{"formula": "clean (100) surface of silicon with p(2×2) ordering of buckled dimers", "case": "surface Si atom (bonded to 3 Si, and to Mg of the adsorbate; level with the adsorbate-free surface's top heavy atom; one of 2 alike) beside intact adsorbed MgCp2, coverage 0.85 × 10¹⁴ cm⁻²", "xc": "r²SCAN+rVV10", "remark": "partly dissociated, with a bond stretched by over 18%", "minimum Si–Si bond length [Å]": 2.38, "largest bond length d(Si–Si) [Å]": 2.44, "Si–Mg(ads) bond length [Å]": 2.72}